DFT results

amorphous In-Ga-O with In:Ga = 2:1, metal with a share of the trapped electrons at an O vacancy (charge 0); HSE06 on r2SCAN geometries (remark: such values missed their lab check; a learned potential made the glass; some sites may ionize in a larger cell; some sites aren't minima in HSE06; some sites include a lasting rearrangement of the glass); size of the quadrupole coupling C_Q of ⁷¹Ga (mean over 16 sites where that is Ga): 17.0 MHz; size of the quadrupole coupling C_Q of ⁷¹Ga (lowest of 16 sites where that is Ga): 9.3 MHz; size of the quadrupole coupling C_Q of ⁷¹Ga (highest of 16 sites where that is Ga): 31.0 MHz; scatter (1σ) of the size of the quadrupole coupling C_Q of ⁷¹Ga (over 16 sites where that is Ga): 5.8 MHz; size of the quadrupole coupling C_Q of ⁷¹Ga (mean over the 12 sites where it's bonded to 3 O): 16.1 MHz; size of the quadrupole coupling C_Q of ⁷¹Ga (mean over the 4 sites where it's bonded to 4 O): 19.9 MHz
a-InGaZnO (In:Ga:Zn = 2:1:1), metal atom (of those within 4 Å) whose 1s level changes most at interstitial H (charge +1); LAK on r2SCAN geometries (remark: such values missed their lab check; a learned potential made the glass; some sites include a lasting rearrangement of the glass); size of the quadrupole coupling C_Q of ⁷¹Ga (mean over 7 sites where that is Ga): 19.6 MHz; size of the quadrupole coupling C_Q of ⁷¹Ga (lowest of 7 sites where that is Ga): 15.0 MHz; size of the quadrupole coupling C_Q of ⁷¹Ga (highest of 7 sites where that is Ga): 25.6 MHz; scatter (1σ) of the size of the quadrupole coupling C_Q of ⁷¹Ga (over 7 sites where that is Ga): 4.0 MHz